First-principles data

InAl7N8 [Cm], interstitial Pd, an ordered alloy | r2SCAN with HSE06 band edges (remark: a lower state may be missing; a further charge may be stable) | lowest stable net charge: 0.00 e
MgAl2O4 spinel [Fd-3m], Ar(i) defect | HSE06 (remark: a lower state may be missing; the carriers may be the host's own; a further charge may be stable; this method missed its lab check) | lowest stable net charge: 0.00 e
HfZrO4 [P-1], C(i) defect, ordered alloy | r2SCAN with HSE06 band edges (remark: a lower state may be missing) | lowest stable net charge: -2 e
trigonal Te, W(i) defect | HSE06 (remark: a lower state may be missing; a further charge may be stable; this method missed its lab check) | lowest stable net charge: 0.00 e
Si2CN4 [Aea2], Fe(Si) defect | DD-RSH-CAM (remark: this method missed its lab check) | lowest stable net charge: -2 e
Mg3CdTe4 [P-43m], Si(Mg) defect, ordered alloy | DD-RSH-CAM (remark: a charge may not be stable; a further charge may be stable) | lowest stable net charge: -2 e
InAl3As4 [P-43m], Ge(In) defect, ordered alloy | HSE06 (remark: a lower state may be missing; a charge may not be stable; a further charge may be stable; this method missed its lab check) | lowest stable net charge: -1 e
luzonite-type Ga3AlAs4, Ru(Ga) defect, ordered alloy | HSE06 (remark: a charge may not be stable) | lowest stable net charge: -2 e
zinc-blende InAs [F-43m], Co(i) defect | r2SCAN+rVV10 with HSE06 band edges (remark: a lower state may be missing; a further charge may be stable; this method missed its lab check) | lowest stable net charge: 0.00 e
BN [F-43m], Pt(i) defect | HSE06 (remark: a lower state may be missing; the guest may have taken a host atom's site; a further charge may be stable; this method missed its lab check) | lowest stable net charge: -1 e
ferroelectric LiTaO3 [R3c], Ni(Ta) defect | r2SCAN with HSE06 band edges (remark: a further charge may be stable; this method missed its lab check) | lowest stable net charge: -3 e
ferroelectric LiNbO3 [R3c], B on Nb's site | r2SCAN with HSE06 band edges | lowest stable net charge: -2 e
rutile GeO2 [P42/mnm], interstitial Ar | HSE06 (remark: the carriers may be the host's own; a lower state may be missing; this method missed its lab check) | lowest stable net charge: 0.00 e
BiSbTe3 [P2/m], Pd(Bi) defect, ordered alloy | HSE06 (remark: a charge may not be stable; a further charge may be stable; this method missed its lab check) | lowest stable net charge: -3 e
cristobalite-like GeSe2 [I-42d], B(i) defect | HSE06 (remark: a lower state may be missing; a further charge may be stable; this method missed its lab check) | lowest stable net charge: -3 e
Ta3N5 [Cmcm], Ag on Ta's site, on the 8f site with 6 N neighbours at a mean 2.09 Å | HSE06 (remark: a further charge may be stable) | lowest stable net charge: -4 e